DFT results

1. monoclinic K<sub>3</sub>CrPu<sub>2</sub>Se<sub>6</sub> in C2/m: r²SCAN+rVV10 valence-band effective DOS at 300 K 1.4e+19 cm⁻³, energy offset ΔE to the next same-spin valence band 0.20 eV, depth of the opposite-spin valence-band top below the VBM 1.26 eV